First-principles data

1. MgPtP [Pnma], no spin: r²SCAN+rVV10 formation energy per atom -0.68 eV atom⁻¹
2. orthorhombic La₂LiSn₆ [Cmm2], spin-restricted: DFT (r2SCAN) formation energy per atom -0.55 eV atom⁻¹
3. rhombohedral F₆Li₃Zn [R3]: vdW-DF-cx formation energy per atom -2.50 eV atom⁻¹
4. orthorhombic GeMg₂N₄Si [Pmn2₁]: r²SCAN+rVV10 formation energy per atom -1.05 eV atom⁻¹
5. orthorhombic BaHgSn₂ [Cmcm]: r²SCAN+rVV10 formation energy per atom -0.54 eV atom⁻¹
6. cotunnite-type BaBrCl: r²SCAN+rVV10 formation energy per atom -2.83 eV atom⁻¹
7. cubic Ca₄Rh₃ [I4̄3d]: DFT (r2SCAN) formation energy per atom -0.13 eV atom⁻¹
8. C15 Be₂Ta: r²SCAN+rVV10 formation energy per atom -0.21 eV atom⁻¹
9. tetragonal FeNi₈ [I4/mmm]: DFT (r2SCAN) formation energy per atom -0.06 eV atom⁻¹
10. monoclinic Ag₂CdSSnTe₃ [Cm]: r²SCAN+rVV10 formation energy per atom -0.27 eV atom⁻¹
11. rhombohedral Ca₃FeO₆Rh [R3̄c]: DFT (r2SCAN) formation energy per atom -2.38 eV atom⁻¹
12. rhombohedral N₃Y₂Zr₂ [R3̄m]: DFT-PBEsol formation energy per atom -1.61 eV atom⁻¹
13. rhombohedral Ba₂CeO₆Pb [R3̄]: hybrid DFT (HSE06) formation energy per atom -2.47 eV atom⁻¹
14. orthorhombic Br₄InK [Pnna]: HSE06+D3 formation energy per atom -1.31 eV atom⁻¹
15. monoclinic ZrO2 [P21/c]: r²SCANh formation energy per atom -3.78 eV atom⁻¹ [experiment: formation enthalpy = -261.5 kcal/mol (monoclinic, 298 K)]
16. monoclinic AsN₉ [P2₁/c]: DFT (r2SCAN) formation energy per atom 0.68 eV atom⁻¹
17. rhombohedral NpO₆Sr₃ [R3̄]: DFT (r2SCAN) formation energy per atom -3.26 eV atom⁻¹ [experiment: NpO6Sr3 (phase not stated): formation enthalpy = -3125.8 kJ/mol (single crystal, 298 K)]
18. BiGeTe3 [R-3]: r²SCAN+rVV10 formation energy per atom -0.19 eV atom⁻¹
19. Ca2Hf3O8 [C2/m]: PBE0 formation energy per atom -3.48 eV atom⁻¹
20. rhombohedral Ag₄Ca₃ [R3̄]: DFT-PBEsol formation energy per atom -0.27 eV atom⁻¹
21. trigonal BaSi₂ [P3̄m1]: vdW-DF-cx formation energy per atom -0.45 eV atom⁻¹ [experiment: BaSi2 (Pnma): formation enthalpy = -36.6 kcal/mol (298 K)]
22. cubic InNi₆Y₁₂ [Im3̄]: DFT (r2SCAN) formation energy per atom -0.34 eV atom⁻¹
23. hexagonal BrCo₂La₂ [P6̄m2]: DFT (r2SCAN) formation energy per atom -0.73 eV atom⁻¹
24. tetragonal LaMnNP [P4/nmm]: DFT (r2SCAN) formation energy per atom -1.24 eV atom⁻¹